DFT results

* BaSrHfTiO₆ in Cm, #8, +2% [001] uniaxial strain: PBE (remark: doubtful) hole eff. mass (directional harmonic avg.) 1.391 m₀
* BaLaGaO₄ in I4mm, #107: r²SCAN hole eff. mass (directional harmonic avg.) 1.571 m₀
* TlSbO₃ in R3̄, #148: r²SCAN hole eff. mass (directional harmonic avg.) 0.822 m₀
* pyrochlore Sb₂Mn₂O₇: r²SCAN+rVV10 (remark: not the ground state) hole eff. mass (directional harmonic avg.) 4.155 m₀, max. atomic spin moment m_s 2.488 μ_B